Computed values

Mg2TiO4 (space group #74), at 4 GPa; GAM; average volume per atom 10.7 Å³ per atom
Ga3PAs2 (space group #119); PET-OMAD-S (machine-learned potential) (remark: without LO-TO splitting); highest-frequency Γ mode without LO–TO splitting 341 cm-1
LiNbIrAl (space group #216); PBEsol; arithmetic mean of the Voigt and Reuss shear moduli 98.86 GPa; Young's modulus E in the Hill approximation 250.8 GPa; single-crystal elastic constant C11 263.5 GPa; single-crystal elastic constant C12 139.2 GPa; single-crystal elastic constant C44 134.9 GPa; νH 0.269
MgAl2P2 (space group #194); PBEsol+D3(BJ); average volume per atom 18.7 Å³ per atom